First-principles data

Within r2SCAN on r2SCAN+rVV10 geometries, a surface Al atom (bonded to 6 Al, and to F of the adsorbate; 0.3 Å above the adsorbate-free surface's top heavy atom; one of 2 alike) beside the adsorbed product of the step WF6 → WF5* + F* on bare Al(111) (coverage 0.91 per nm²) (remark: the product may have lower forms) is found to have a Bader charge of Al (ground state) of 0.90 e and a Bader charge of Al (with the core hole, counting its charge) of -0.32 e.
Within r²SCAN, cleavage along a (100) plane doped with Al at Mo sites in Mo (Im3̄m, no. 229) (2.52 Al per nm² or 1 per 4 primitive cells of the plane, neutral cell, cut between atomic planes 1.58 Å apart, with Al in the crystal before cleaving) (remark: r2SCAN probably overstates the clean faces' magnetism) is found to have a Bader charge of Al of 1.02 e, a shortest Al-Mo distance of 2.754 Å and an expansion normal to the sheet of -0.01 Å.
A surface Al atom (bonded to 3 O, and to Cl of the adsorbate; 0.2 Å below the adsorbate-free surface's top heavy atom) beside intact adsorbed AlCl3 on bare non-crystalline Al₂O₃ (coverage 0.90 per nm²) was studied in r2SCAN on r2SCAN+rVV10 geometries (remark: one small patch, and a learned potential made the glass; partly dissociated, with a bond stretched by over 18%; a bond of the surface opens), where its Bader charge of Al (ground state) equals 2.46 e and its Bader charge of Al (with the core hole, counting its charge) equals 2.86 e.
A surface Al atom (bonded to 3 N, and to Cl of the adsorbate; level with the adsorbate-free surface's top heavy atom) beside reacted SiHCl3 (split into Cl2HSi (on Al and N) and Cl (on Al)) on clean AlN(101̄0) slab (coverage 1.08 per nm²) was studied in r2SCAN on r2SCAN+rVV10 geometries (remark: other products may be lower), where its Bader charge of Al (ground state) equals 2.41 e and its Bader charge of Al (with the core hole, counting its charge) equals 2.66 e.